Simulation summary

Compound	Symmetry	Functional	Remark	Electron band mass [mₑ]
InPO₄ (indium phosphate)	C222₁	N12	doubtful: it relaxed to a cell whose proportions differ from the given one's by over 8%	0.68